First-principles data

C18H4F4N4S4 (P-1), at 3 GPa
functional: r2SCAN+rVV10
calculated direct band gap: 1.396 eV

KCrOsO6 (P312)
functional: SCAN
enthalpy of formation: -1.59 eV per atom

ordered Ga0.25Sc0.75N (Imm2)
functional: DFT-PBEsol
harmonic average of the effective mass of holes over crystal directions: 0.377 m_0

Sr2HfSe4 (I4/mmm)
functional: HSEsol
calculated direct band gap: 1.163 eV

NbMo3 (Immm)
functional: DFT-r2SCAN
enthalpy of formation: -0.09 eV per atom

MgLa2TaO6 (R-3), -1% biaxial strain in the (11-20) plane
functional: DFT-r2SCAN
DOS near E_F (about ±0.2 eV): 0.396 states/eV per atom
energy relative to the unstrained structure: 2.421 meV/atom
avg. in-plane stress (+ = tension): -2.981 GPa

Bi3SbSeTe5 (Pm)
functional: HSEsol
calculated direct band gap: 0.519 eV

In5BP3Sb3 (P3m1)
functional: M06-SX
calculated band gap E_g: 0.00 eV

USn (R-3m), +2.4% uniaxial strain along [0001]
functional: DFT-r2SCAN
remark: doubtful; without LO-TO splitting
ω_max(Γ): 133 1/cm

Sr2ZnO2I2 (C2/m)
functional: DFT-PBEsol
compression modulus: 36 GPa

KCNTe (Pbcm)
functional: DFT-PBEsol
enthalpy of formation: -0.14 eV per atom

TiVHf2S8 (P-3m1)
functional: HSE06+D3(BJ)
remark: doubtful: the gap is so narrow that the bands may be inverted
harmonic average of the effective mass of holes over crystal directions: 0.110 m_0

Co7Ge (Pmm2)
functional: MACE-MPA-0 (machine-learned potential)
cell volume per atom: 11.2 Å³/atom

Lu6PdIn2 (P-62m)
functional: DFT-PBEsol
cell volume per atom: 24.8 Å³/atom

In2PAs (P-3m1)
functional: GFN1-xTB (tight binding)
remark: doubtful: it relaxed to a cell whose proportions differ from the given one's by over 8%; without LO-TO splitting
ω_max(Γ): 269 1/cm

Ti2TaAl (P4/mmm)
functional: rSCAN
cell volume per atom: 16.9 Å³/atom